DFT results

## monoclinic hafnium dioxide [P2$_{1}$/c], defect pair of a Cu interstitial defect and a Si substitutional on Hf, charge 0, spin 1/2, about C1 symmetry, nucleus: O with 1 Cu at 2.08 Å and 3 Hf at 2.11 to 2.17 Å, 2.08 Å from the atom with the most spin
r2SCAN on HSE06 geometries results
Voronoi spin population of the atom: 0.054 electrons

## interstitial H near the interface of amorphous La2O3 on amorphous HfO2, 5.3 Å into the amorphous La2O3 from interface 2, bonded to 1 La + 1 O at charge +1, bonded to 3 La at charge -1, Fermi level at the VBM of amorphous La2O3, against H2 molecules
HISS results
remark: one site in one model; includes a wider rearrangement of the stack; not checked against measurements
ΔE$_{f}$, charge state -1: 3.13 eV